{"compound": "body-centered cubic molybdenum", "system": "(111) surface, 6.3 Å slab", "method": "r²SCAN", "near-Fermi-level density of states (DOS, window half-width ≈ 0.2 eV) [states/eV per atom]": 1.016}
{"compound": "L10 TiGa", "system": "(110) surface, 9.8 Å slab", "method": "GGA-PBE", "near-Fermi-level density of states (DOS, window half-width ≈ 0.2 eV) [states/eV per atom]": 0.816}
{"compound": "Ga2NAs", "space_group": "R3m", "method": "DFT-LDA", "near-Fermi-level density of states (DOS, window half-width ≈ 0.2 eV) [states/eV per atom]": 0.148}
{"compound": "LaIrP", "space_group": "I4_1md", "system": "(110) surface, 7.3 Å slab", "method": "GGA-PBEsol", "near-Fermi-level density of states (DOS, window half-width ≈ 0.2 eV) [states/eV per atom]": 0.491}
{"compound": "Ni2TlS2", "space_group": "I4/mmm", "system": "(101) surface, 3.6 Å slab", "method": "DFT-LDA", "near-Fermi-level density of states (DOS, window half-width ≈ 0.2 eV) [states/eV per atom]": 0.621}
{"compound": "titanium monosilicide", "space_group": "Fm-3m", "system": "(110) surface, 7.1 Å slab", "method": "GGA-PBE", "near-Fermi-level density of states (DOS, window half-width ≈ 0.2 eV) [states/eV per atom]": 0.896}
{"compound": "Al", "space_group": "Fm-3m", "system": "(110) surface, 8.5 Å film", "method": "WC", "near-Fermi-level density of states (DOS, window half-width ≈ 0.2 eV) [states/eV per atom]": 0.531}
{"compound": "CaNiGeH", "space_group": "P4/nmm", "system": "(100) surface, 5.9 Å slab", "method": "GGA-PBEsol", "near-Fermi-level density of states (DOS, window half-width ≈ 0.2 eV) [states/eV per atom]": 0.218}
{"compound": "Ni3Sn4", "space_group": "C2/m", "system": "(001) surface, 5.0 Å film", "method": "GGA-PBE", "near-Fermi-level density of states (DOS, window half-width ≈ 0.2 eV) [states/eV per atom]": 0.714}
{"compound": "Rh2Al9", "system": "(001) film, about 9 Å thick", "method": "revPBE", "near-Fermi-level density of states (DOS, window half-width ≈ 0.2 eV) [states/eV per atom]": 0.393}
{"compound": "CoCuAl", "system": "(100) slab, around 7 Å in thickness", "method": "vdW-DF", "remark": "doubtful", "near-Fermi-level density of states (DOS, window half-width ≈ 0.2 eV) [states/eV per atom]": 0.967}
{"compound": "Ge3Si2C", "space_group": "Imm2", "system": "(100) surface, 5.5 Å slab", "method": "PW91", "near-Fermi-level density of states (DOS, window half-width ≈ 0.2 eV) [states/eV per atom]": 0.381}